Calculated properties

DFT-r2SCAN run on Ge at the Σ3 (111)[1-10] symmetric tilt grain boundary in fcc Cu, substituting for Cu on the boundary plane, one solute atom per 0.66 nm² (remark: this method missed its lab check) finished: E_seg vs. substitutional solute in bulk Cu (E_seg < 0: segregation favored) = -0.01 eV